tetragonal MnRh2In (space group #123) ((001) biaxial strain, ε = -2%) was studied in optB86b-vdW, where its net spin moment equals 1.1 μ_B/atom.

VPd4Au3 (space group Fmmm) was studied in MS1, where its net spin moment equals 0.0 μ_B/atom.

orthorhombic CoNiPd4 (space group #38) (at the lattice parameters of IrNiPd4) was studied in vdW-DF2, where its net spin moment equals 0.7 μ_B/atom.

Within PBEsol, tetragonal Cr3CoAl4 (space group #123) is found to have a net spin moment of 1.0 μ_B/atom.

In2VF6 (space group C2/m) (spins alternating (001) planes) was studied in PBE0, where its net spin moment equals 0.0 μ_B/atom.

hexagonal cesium manganese tribromide (space group #194) ((0001) biaxial strain, ε = -1%) was studied in PBEsol+U (remark: not the ground state), where its net spin moment equals 1.0 μ_B/atom.

cubic TiFeSi2 (space group #225) (at the lattice parameters of MnFeSi2) was studied in r2SCAN, where its net spin moment equals 0.6 μ_B/atom.

orthorhombic dichromium phosphide (space group #62) was studied in PBEsol+SOC, where its net spin moment equals 0.3 μ_B/atom.